Computed values

When As$_2$SO$_2$ in C2, no. 5 is calculated with rev-vdW-DF2, the mean atomic volume is 19.1 Å³/atom.

We ran PBEsol on Y$_2$Cu$_2$Ga in Cmmm, no. 65 and found that its mean atomic volume is 19.3 Å³/atom.

When Y$_3$LuSc$_4$In$_4$O$_2$ in Amm2, no. 38 is calculated with r²SCAN, the mean atomic volume is 22.3 Å³/atom.

We ran HSE06 on In$_2$AlP$_3$ in Cmc2$_1$, no. 36 and found that its mean atomic volume is 23.8 Å³/atom.

When BaIr$_2$Ga$_5$ in C2/m, no. 12 is calculated with PBEsol, the mean atomic volume is 19.5 Å³/atom.

We ran SevenNet-0 (machine-learned potential) on Hf$_2$CrSi$_2$ in P4/mbm, no. 127 and found that its mean atomic volume is 16.1 Å³/atom.

We ran HSE06 on Sc$_4$Sb$_3$AsO$_{12}$ in R3m, no. 160 and found that its mean atomic volume is 14.8 Å³/atom.

When Cs$_2$RbScF$_6$ in Fm-3m, no. 225 is calculated with LDA, the mean atomic volume is 19.1 Å³/atom.